crystal, method, length of the reacting Cu–I bond in the first reactant [angstrom], Cu–I Mayer bond order in the first reactant (reacting bond), Cu partial charge in the first reactant (Hirshfeld scheme) [e], H–N interatomic distance for the bond undergoing reaction in the second reactant [angstrom], Mayer bond order of the second reactant's reacting hydrogen–nitrogen bond
the gas-phase protolysis CuI + (CH3)2NNH2 → Cu(CH3N(CH3)NH) + HI, ωB97X-D3(BJ), 2.37, 1.04, 0.36, 1.01, 0.99